the electron-induced loss of a singly charged chlorine cation from gas-phase S₂Cl₂ leaving neutral SSCl and 2 free electrons (parent molecule: disulfur dichloride) was studied in PBE0-D3(BJ)//ωB97X-D3(BJ) (remark: not checked against measurements), where its thermochemical threshold energy at 0 K equals 15.15 eV.

Within B2GP-PLYP-D3(BJ)//ωB97X-D3(BJ), the gas-phase dissociative electron attachment e⁻ + BMe(OtBu) → BMe + OtBu⁻ (remark: not checked against measurements) is found to have a thermochemical threshold energy at 0 K of 3.03 eV.

the gas-phase dissociative ionization e⁻ + Rh(dmae)2 → Rh(dmae)⁺ + dmae + 2 e⁻ (dmae: 2-dimethylaminoethoxo) was studied in r2SCAN-D4//ωB97X-D3(BJ) (remark: not checked against measurements), where its thermochemical threshold energy at 0 K equals 10.83 eV.

the gas-phase dissociative electron attachment e⁻ + PH2(NHtBu) → PH2 + NHtBu⁻ was studied in ωB97M-V//ωB97X-D3(BJ) (remark: not checked against measurements), where its thermochemical threshold energy at 0 K equals 2.36 eV.

the gas-phase ion-pair formation e⁻ + i-C3F7CN → (CF3)2CCN⁺ + F⁻ + e⁻ (parent molecule: heptafluoroisobutyronitrile) was studied in PBE0-D3(BJ)//ωB97X-D3(BJ) (remark: not checked against measurements), where its thermochemical threshold energy at 0 K equals 11.71 eV.

Within B2GP-PLYP-D3(BJ)//ωB97X-D3(BJ), the gas-phase dissociative electron attachment e⁻ + TaCl5(AsH3) → TaCl5⁻ + AsH3 (remark: not checked against measurements) is found to have a thermochemical threshold energy at 0 K of -1.80 eV.

the gas-phase dissociative ionization e⁻ + CoBr(CO) → Co(CO) + Br⁺ + 2 e⁻ was studied in B2GP-PLYP-D3(BJ)//ωB97X-D3(BJ) (remark: not checked against measurements), where its thermochemical threshold energy at 0 K equals 16.02 eV.

the gas-phase dissociative ionization e⁻ + nOctSH → CH3CH2CH2CH2CH2CH2CH2CHSH + H⁺ + 2 e⁻ (parent molecule: 1-octanethiol) was studied in B2GP-PLYP-D3(BJ)//ωB97X-D3(BJ) (remark: not checked against measurements), where its thermochemical threshold energy at 0 K equals 17.45 eV.

Within CCSD(T)//ωB97X-D3(BJ), the gas-phase dissociative ionization e⁻ + Rh(NH2)2 → Rh(NH2)⁺ + NH2 + 2 e⁻ (remark: not checked against measurements) is found to have a thermochemical threshold energy at 0 K of 10.52 eV.

Within r2SCAN-D4//ωB97X-D3(BJ), the electron-attachment-induced cleavage of vapor-phase MoF₃Cl₂ into neutral MoF₃Cl and the atomic chlorine anion (remark: not checked against measurements) is found to have a thermochemical threshold energy at 0 K of -0.79 eV.

Within B2GP-PLYP-D3(BJ)//ωB97X-D3(BJ), NCO⁻ formation from Al(NCO)₃ by gas-phase DEA with loss of neutral Al(NCO)₂ (remark: not checked against measurements) is found to have a thermochemical threshold energy at 0 K of 1.81 eV.

Within B2GP-PLYP-D3(BJ)//ωB97X-D3(BJ), the gas-phase dissociative ionization e⁻ + PMe2(SMe) → PMe(SMe) + CH3⁺ + 2 e⁻ (remark: not checked against measurements) is found to have a thermochemical threshold energy at 0 K of 12.57 eV.